Q: What does r²SCAN give for the (110) face of dicalcium nitride hydride (Ca$_{2}$NH) [Fd$\bar{3}$m] (8.8 Å film)?
A: The electron affinity χ is 1.21 eV.